Simulation summary

Q: What does r2SCAN meta-GGA give for orthorhombic Al<sub>2</sub>PtBa [Cmcm, orthorhombic]?
A: The atomic volume is 24.5 A^3/atom.

Task: estimate the r2SCAN meta-GGA result for orthorhombic Au<sub>2</sub>PdMg<sub>5</sub> [Pbam, orthorhombic].
Answer: lightness (L*) 92, CIE 1976 a* coordinate 0.00, b* value 8 and CIELAB chroma C* 8